[r²SCAN] Y2Ni12Si7 [P-6]: formation energy = -0.7 eV/atom
[r2SCAN+rVV10] La2Ge5 [Cmmm]: formation energy = -0.6 eV/atom
[r2SCAN+rVV10] Y5InTe4 [I4/m, no. 87]: formation energy = -1.4 eV/atom
[r2SCAN+rVV10] PbHgS [P21/m, no. 11]: formation energy = -0.3 eV/atom
[r2SCANh] CuInSeS [I212121, no. 24]: formation energy = -0.6 eV/atom
[r2SCAN+rVV10] Sm2Te3 [Pnma, no. 62]: formation energy = -1.7 eV/atom
[r²SCAN] La2NiO4 [P42/ncm, no. 138]: formation energy = -3.0 eV/atom
[r²SCAN] SrMg2Pd [Cmcm, no. 63]: formation energy = -0.4 eV/atom